Formula & Theory & Result \\
\hline
20 nm film of Ga$_{17}$In$_{19}$N$_{36}$ doped with barium & VASP (PBE+U) & level above the valence edge 1.027 eV; barrier to electron capture 0.00491 eV; log10 of the SRH lifetime -9.99 s \\
impurity atom of arsenic in the Al$_{10}$Ga$_{26}$N$_{36}$ lattice & VASP (PBE) & level above the valence edge 0.2725 eV; barrier to hole capture 0.00169 eV; log10 of the hole capture coefficient -6.39 cm³/s; luminescence energy 3.38 eV \\
25 nm film of Ga$_{20}$In$_{16}$N$_{36}$ doped with beryllium & VASP (PBE+U) & level above the valence edge 0.8178 eV; log10 of the SRH lifetime -9.23 s; log10 of the internal quantum efficiency at 10 A/cm² -2.46 % \\
600 nm Ga$_{19}$In$_{17}$N$_{36}$ layer (doping level 1E17/cm³) containing Sr impurities & VASP (PBE+U) & level above the valence edge 0.7518 eV; log10 of the SRH lifetime -9.17 s; open-circuit voltage 1.19 V; log10 of the dark current -15.1 A/cm² \\
impurity atom of cadmium in the GaN lattice & VASP (PBE) & level above the valence edge 0.4078 eV; log10 of the hole capture coefficient -7.00 cm³/s; DLTS peak temperature 207 K; radiative electron capture coefficient 1.87 10⁻¹³ cm³/s \\